gaseous NiCl2(NH3), name: amminedichloronickel
functional: PBE0-D3(BJ)//ωB97X-D3(BJ)
remark: not checked against measurements; a ground state's spin is unsure
adiabatic IE: 9.70 eV